First-principles data

When the (11-20) surface of Cs2PtC2 [P-3m1] (5.6 Å film) is calculated with GGA-PBEsol, the electron affinity is 0.59 eV.
When a freestanding sheet of 1T-SnS2 (thickness of 3 layers) is calculated with HSEsol, the calculated smallest direct gap is 2.471 eV. Measurements on bulk SnS2 (CdI2 type, P-3m1) find a smallest direct gap of 2.88 eV (single crystal, forbidden direct transitions, optical absorption).
When P substituting for O (site 3 of 3) in TlVO3 [Pbcm] (1 in 24) is calculated with GGA-PBEsol, the substitution energy is 4.65 eV.
When Pb incorporated on the Li sublattice (site 1 of 2) in NbTaLi2O6 [R3] (1/8 substitution) is calculated with GGA-PBEsol (remark: doubtful: it includes the strain energy of another functional's geometry), the substitution energy is 4.71 eV.
We ran GGA-PBEsol on a neutral As antisite on the In site (site 2 of 3) in AlIn6As7 [I-4m2] (28-atom supercell) and found that its mean outward shift of the defect site's first shell of neighbours is -0.031 Å and its largest shift of a host atom is 0.032 Å.
When La incorporated on the Sr sublattice in a sheet of CuSr2O2I2 (x_La = 12.5%) is calculated with GGA-PBE, the density of states within about 0.4 eV of the Fermi level is 0.108 states/eV per atom.
We ran r²SCAN on neutral H at an interstitial site in AlGa3N2P2 [Cm] (32-atom supercell) and found that its largest shift of a host atom is 0.603 Å.
When Ge2Si [C2/m] is calculated with HSE06@PBE, the calculated smallest direct gap is 1.371 eV.
We ran GFN1-xTB (tight binding) on a neutral missing Si atom (site 5 of 9) in GeSi9C4 [Cm] (42-atom supercell) and found that its density of states within about 0.4 eV of the Fermi level is 0.178 states/eV per atom.
We ran r²SCAN on a neutral missing Pb atom in a sheet of PbO (36-atom supercell) (remark: doubtful) and found that its work function is 4.58 eV.
We ran GGA-PBEsol on a sheet of Pt3Te2SSe3 (remark: doubtful) and found that its ionization energy is 5.21 eV.
We ran LDA on the (11-20) AlAuTe2 surface [P3m1] (d_slab = 6.6 Å) (remark: doubtful: it includes the strain energy of another functional's geometry) and found that its surface energy is 0.19 J/m².